Simulation summary

When a surface Ga atom (bonded to 3 O, and to O of the adsorbate; level with the adsorbate-free surface's top heavy atom) beside reacted AlMe2(OiPr) (split into C4H10AlO (on Ga and O) and CH3 (on Ga)) on adsorbate-free β-Ga2O3(010) (coverage 0.73 per nm²) is calculated with PBEsol ΔSCF on r2SCAN+rVV10 geometries (remark: its lab check passed, but had no case like this; the surface is metastable, as it has a lower form; its calibration, in a metal, may not carry over; other products may be lower), the Ga 2p3/2 core-level binding energy (CLBE, from the surface's pre-adsorption vacuum level, aligned to one measured peak) is 1123.29 eV.
We ran HSE06 ΔSCF on r2SCAN+rVV10 geometries on a surface Ga atom (bonded to 3 As, and to O of the adsorbate; 0.3 Å below the adsorbate-free surface's top heavy atom) beside the adsorbed product of the step MeOH → OMe* + H* (MeOH dissociates at a bond to H) on clean (110)-oriented GaAs surface (coverage 0.74 per nm²) (remark: its lab check passed, but had no case like this; its calibration, in a metal, may not carry over; the product may have lower forms) and found that its Ga 2p3/2 core-level binding energy (CLBE, from the surface's pre-adsorption vacuum level, aligned to one measured peak) is 1121.64 eV.